## tetragonal La6MnZnN2 (lanthanum manganese zinc nitride) (I4/mmm), +2.4% biaxial strain in the (110) plane
MACE-MPA-0 (machine-learned potential) results
lowest zone-centre optic mode frequency (negative when imaginary): 38.66 cm-1

## wurtzite CdO (P6_3mc)
SevenNet-0 (machine-learned potential) results
lowest zone-centre optic mode frequency (negative when imaginary): 52.42 cm-1

## rhombohedral intermetallic YIr2Zn (R3m), on the lattice of YCo2Zn
r²SCAN results
lowest zone-centre optic mode frequency (negative when imaginary): 98.46 cm-1

## hexagonal Cd2MnO3 (cadmium manganese oxide) (P6_3mc)
r²SCAN results
remark: not the ground state
lowest zone-centre optic mode frequency (negative when imaginary): 28.71 cm-1

## Ba2AsPS6 (R3), on the lattice of Ca2AsPS6
r²SCAN+D3(BJ) results
lowest zone-centre optic mode frequency (negative when imaginary): -72.96 cm-1

## tetragonal intermetallic TaVTi4Ga2 (I4/mmm), -2% biaxial strain in the (001) plane
GGA-PBEsol results
lowest zone-centre optic mode frequency (negative when imaginary): 78.43 cm-1

## SrCaO2 (P4/mmm), on the lattice of CaCdO2
GGA-PBEsol results
lowest zone-centre optic mode frequency (negative when imaginary): 135.9 cm-1

## InAsO4 (I41/a)
HSE results
lowest zone-centre optic mode frequency (negative when imaginary): 110.6 cm-1